First-principles data

## Ge-Si bond oxidation in an aqueous medium with HO₂⁻ as the oxidant (SiGe represented by a Ge(SiH₃)(OH)₂-SiH₃ cluster), stepwise oxidative pathway, 1 M etchant, 2 added explicit waters
ωB97M-V/SMD//B3LYP-D4 results
remark: this method missed its lab check
electronic energy of the third intermediate relative to the separated reactants (with the bond broken and nothing in its place): -85.1 kJ/mol
electronic energy of the fourth transition state relative to the separated reactants (Ge-O forms and O-O breaks): -38.5 kJ/mol
electronic energy of the product complex relative to the separated reactants: -526.4 kJ/mol